{"formula": "CoCp2 adsorbed on bare Mo(110)", "case": "coverage 0.89 per nm², intact", "xc": "r2SCAN+rVV10", "remark": "partly dissociated, with a bond stretched by over 18%", "shortest interfacial Co-Mo bond, adsorbate Co to substrate Mo [Å]": 2.53, "shortest interfacial C-Mo bond, adsorbate C to substrate Mo [Å]": 2.22, "shortest interfacial H-Mo bond, adsorbate H to substrate Mo [Å]": 1.95, "largest adsorption-induced change in Co-C bond length [Å]": 1.501, "largest adsorption-induced change in C-H bond length [Å]": 0.115, "largest Δr(C–C) upon adsorption [Å]": 0.105}